Computed values

At the r²SCAN+rVV10 level, monolayer boron phosphide on a polar monolayer of α-In2Se3-type Ga2Se3 (2×2 on √3×√3 cells, rotated by 30°, the polar layer strained to fit, as the polar layer's dipole switches from away from boron phosphide to toward it) (remark: not checked against measurements) shows a total-energy change per area, ΔE_tot/A of 0.73 meV/Å², a change in electrostatic potential discontinuity (vacuum above the slab minus vacuum below it) of 2.536 V, a change in the valence band offset (boron phosphide's edge minus the polar layer's) of -1.185 eV, a change in the conduction band offset (boron phosphide's edge minus the polar layer's) of -1.706 eV and a change in the mean electrostatic potential at boron phosphide's atoms relative to the polar layer's of 1.199 V.